DFT-PBEsol run on Ti2Se3 (R-3c) finished: volume = 19.8 Å³ per atom